Formula & Space group & System & Theory & Calculated bandgap [eV] \\
\hline
TaTiSi$_2$ & Pmn2$_1$, #31 & same cell size and shape as ZrTiSi$_2$ & r2SCAN & 0.00 \\